First-principles data

ωB97M-V/SMD//B3LYP-D4 with 12 explicit outer waters gives [Sn(C6H5N3)(OH)(H2O)2]⁺ in aqueous solution (seesaw, singlet, ligand bound by 1 ring N, protonated at ring N; ligand, in any protonation state: benzotriazole) a summed IAO partial charge of the outer waters of 0.12 e. ωB97M-V/SMD//B3LYP-D4 with 12 explicit outer waters gives [Sn(HO2)2(OH)4]²⁻ dissolved in water (octahedral, singlet, ligand bound by 2 O, protonated at O ×2; ligand, in any protonation state: peroxide) a summed IAO partial charge of the outer waters of -0.56 e. ωB97M-V/SMD//B3LYP-D4 with 12 explicit outer waters gives [Co(NH3)3(H2O)3]3+ (solvent: water) (octahedral, spin multiplicity 1) (remark: a species may have a lower form) a summed IAO partial charge of the outer waters of 0.64 e. ωB97M-V/SMD//B3LYP-D4 with 12 explicit outer waters predicts that [Cu(C4H5O6)(H2O)5]⁺ in aqueous solution (octahedral, doublet, ligand bound by 1 carboxyl O, protonated at alcohol O ×2 and carboxyl O; ligand, in any protonation state: L-tartrate) has a summed IAO partial charge of the outer waters of 0.38 e. ωB97M-V/SMD//B3LYP-D4 with 12 explicit outer waters gives [Co(C2H2O2S)(H2O)4](aq) (octahedral, quartet, ligand bound by 1 carboxyl O and 1 thiol S; ligand, in any protonation state: thioglycolate) a summed IAO partial charge of the outer waters of 0.11 e. ωB97M-V/SMD//B3LYP-D4 with 12 explicit outer waters predicts that [ZnCl2(H2O)2](aq) (tetrahedral, spin multiplicity 1) has a summed IAO partial charge of the outer waters of 0.18 e. ωB97M-V/SMD//B3LYP-D4 with 12 explicit outer waters gives aqueous [Sb(H2SiO4)(OH)2(H2O)]⁻ (seesaw, singlet, ligand bound by 1 O, protonated at O ×2; ligand, in any protonation state: silicate) a summed IAO partial charge of the outer waters of -0.20 e. ωB97M-V/SMD//B3LYP-D4 with 12 explicit outer waters gives [BiF2(H2O)5]⁺ in aqueous solution (heptacoordinate PBP geometry, S = 0) a summed IAO partial charge of the outer waters of 0.32 e. ωB97M-V/SMD//B3LYP-D4 with 12 explicit outer waters predicts that aqueous [Mn(HO2)2(H2O)4]⁺ (octahedral, quintet, ligand bound by 2 O, protonated at O ×2; ligand, in any protonation state: peroxide) has a summed IAO partial charge of the outer waters of 0.36 e. ωB97M-V/SMD//B3LYP-D4 with 12 explicit outer waters gives aqueous [La(C3H2O4)(H2O)8]⁺ (capped square antiprismatic, singlet, ligand bound by 1 carboxyl O; ligand, in any protonation state: malonate) a summed IAO partial charge of the outer waters of 0.20 e. ωB97M-V/SMD//B3LYP-D4 with 12 explicit outer waters predicts that [PtCl4(OH)2]²⁻ dissolved in water (octahedral, spin multiplicity 1) has a summed IAO partial charge of the outer waters of -0.49 e. ωB97M-V/SMD//B3LYP-D4 with 12 explicit outer waters gives [Hf(C2O4)(OH)3(H2O)]- in aqueous media (octahedral, singlet, ligand bound by 2 carboxyl O; ligand, in any protonation state: oxalate) a summed IAO partial charge of the outer waters of -0.15 e. ωB97M-V/SMD//B3LYP-D4 with 12 explicit outer waters predicts that [In(C3H4N2)2(H2O)4]3+ (solvent: water) (octahedral, singlet, ligand bound by 2 ring N, protonated at ring N ×2; ligand, in any protonation state: imidazole) has a summed IAO partial charge of the outer waters of 0.73 e. ωB97M-V/SMD//B3LYP-D4 with 12 explicit outer waters predicts that [Si(C2H3O2)(OH)4]- in aqueous media (trigonal bipyramidal, singlet, ligand bound by 1 carboxyl O; ligand, in any protonation state: acetate) has a summed IAO partial charge of the outer waters of -0.37 e. ωB97M-V/SMD//B3LYP-D4 with 12 explicit outer waters gives [In(C6H5N3)(H2O)5]3+ (solvent: water) (octahedral, singlet, ligand bound by 1 ring N, protonated at ring N; ligand, in any protonation state: benzotriazole) a summed IAO partial charge of the outer waters of 0.83 e. ωB97M-V/SMD//B3LYP-D4 with 12 explicit outer waters gives aqueous [MoO3(C2H3O2)(H2O)]⁻ (octahedral, singlet, ligand bound by 2 carboxyl O; ligand, in any protonation state: acetate) a summed IAO partial charge of the outer waters of -0.20 e.